r2SCAN+SOC run on BaAuGe [P63/mmc], Zn(Au), 1 in 8 (remark: doubtful: it includes the strain energy of another functional's geometry) finished: substitution energy = 0.38 eV
HSE06 hybrid DFT run on BeCdSe2 [Pmn21], (100) surface, 11.7 Å film finished: ⟨dNN⟩ = 2.307 Å, film thickness t from the outermost nuclear positions = 10.55 Å, shortest interatomic contact = 2.157 Å
r2SCAN+rVV10 run on Pb2CdS3 [Imm2], (100)-oriented surface, 10.6 Å film (remark: doubtful: it includes the strain energy of another functional's geometry) finished: specific surface energy = 0.63 J m⁻²
HSE06 hybrid DFT run on MgZn3SSe3 [P3m1] finished: ΔHf = -1.01 eV per atom
DFT (PBEsol) run on MoCo2Pt [I-4m2], (100)-oriented surface, 7.3 Å film finished: net magnetization = 0.42 Bohr magnetons per atom
r2SCAN meta-GGA run on CuMn5S8 [I-4m2], Al substituting for Mn (4-fold site), 1 in 10 (remark: doubtful) finished: substitution energy = -0.77 eV
HSE06 hybrid DFT run on technetium tribromide [Pmmn], neutral Va(Tc), 32-atom cell, Br-rich (remark: doubtful: it includes the strain energy of another functional's geometry) finished: energy of formation = 0.45 eV
DFT-LDA run on ZrRu3C [Pm-3m], Mo(Zr), 1 in 8 finished: DOS near EF (about ±0.4 eV) = 0.391 states/eV per atom